Simulation summary

With DFT-r2SCAN, we obtain for interstitial H at the (101)[010] symmetric tilt grain boundary in θ-CuAl2 (most stable site, one solute atom per 0.92 nm²) (remark: a lower structure of the clean boundary exists) a shortest H-Al distance from the solute of 1.66 Å, a Bader charge of the H solute of -0.95 e and a Voronoi volume of the H solute of 12.0 Å³. Calculations on interstitial H at the coincidence interface of Al3Sc(111) with two sheets of graphene (most stable site, one solute atom per 0.87 nm², matched at 3:16 surface cells, rotated by 30°, graphene strained by 1.8% and 1.8%) with r²SCAN+rVV10 (remark: an idealized interface, with no sites tried inside the graphene) yield a shortest H-Al distance from the solute of 1.87 Å, a shortest H-Sc distance from the solute of 2.01 Å, a Bader charge of the H solute of -0.92 e, a Hirshfeld magnetic moment of the H solute of 0.00 μB and a Voronoi volume of the H solute of 14.4 Å³. With DFT-r2SCAN, we obtain for an H interstitial at the Σ5 (210)/[001] symmetric tilt GB in Cu3Au-type Al3Sc (preferred segregation site, areal solute density 1/1.12 nm⁻²) a shortest H-Al distance from the solute of 1.79 Å, a shortest H-Sc distance from the solute of 2.04 Å and a Voronoi volume of the H solute of 12.0 Å³.